First-principles data

## OH-terminated α-cristobalite SiO2(101) bearing 4.9 single Si–OH groups per square nanometer, O atom (in C2H6GaO3; bonded to 2 O) of the adsorbed product of the step O-GaMe2* + O3 → O-GaMe(OOOMe)* (earlier: GaMe3 binds at O-H and loses Me as CH4), areal coverage of 0.61 per square nanometer
r2SCAN+rVV10 results
remark: the product may have lower forms
d_min(O–O): 1.43 angstrom
upper end of the O–O bond-length range: 1.44 angstrom
height above the topmost non-hydrogen atom of the adsorbate-free surface: 2.3 angstrom